Computed values

## SnBiSbTe₄, 2D slab
LDA (VWN) results
computed minimum direct band gap: 0.806 eV

## LaY₃O₆ in R3, ordered, space group R3, 50% unlike pairs
DFT-PBEsol results
computed E_g: 4.17 eV

## zinc-blende Si₀.₅Ge₀.₅ in F4̄3m
DFT-PBEsol results
volume per atom: 21.5 Å3/atom

## Zn₄S₃O in Cm, biaxially strained by -1.2% in the (010) plane
PBE+D3(BJ) results
hole effective mass (harmonic mean over directions): 0.392 mₑ
strain energy E_s: 2.199 meV/atom
average in-plane normal stress (+ tensile, − compressive): -1.607 GPa

## GaP in P6̄m2
AM05 results
computed E_g: 0.00 eV
experiment: GaP (zincblende, F-43m): band gap = 2.25 eV (300 K)

## anti-Ruddlesden-Popper Ca₄Sb₂O in I4/mmm, with the lattice vectors of Ca₄Bi₂O
PET-OMAD-S (machine-learned potential) results
G_H: 31.90 GPa
E_Hill: 77.11 GPa
single-crystal elastic constant C11: 90.80 GPa
single-crystal elastic constant C12: 25.92 GPa
single-crystal elastic constant C13: 21.71 GPa
single-crystal elastic constant C33: 78.23 GPa

## GaB₂N₂Sb in Cm
DFT (r2SCAN) results
density of electronic states g(E) within roughly 0.2 eV on either side of the Fermi level: 0.213 states/eV per atom

## ordered Sc₀.₅In₀.₅N in R3̄m
DFT (LDA) results
CBM effective mass: 0.69 mₑ

## magnesioferrite (MgFe₂O₄), with the lattice vectors of MnFe₂O₄
DFT-PBE results
density of electronic states g(E) within roughly 0.4 eV on either side of the Fermi level: 0.643 states/eV per atom
spin polarisation in the vicinity of the Fermi level: 0.11 %
highest spin magnetic moment among all atomic sites: 3.861 μ_B
experiment: MgFe2O4 (spinel, Fd-3m): ordered moment = 3.89 μB (for Fe, Fe3+ on tetrahedral A site, 14 mol% Mg on A sites, neutron diffraction)

## SrPtBi in P-6m2, at 2 GPa
MACE-MPA-0 (machine-learned potential) results
volume per atom: 27.0 Å3/atom

## TiTaO4 in I-4m2
DFT-PBEsol results
density of electronic states g(E) within roughly 0.2 eV on either side of the Fermi level: 0.687 states/eV per atom
spin polarisation in the vicinity of the Fermi level: 88.14 %
highest spin magnetic moment among all atomic sites: 0.639 μ_B

## Ge₂As₂Te₅ in P3̄m1, biaxially strained by +4.5% in the (0001) plane
rev-vdW-DF2 results
volume per atom: 28.8 Å3/atom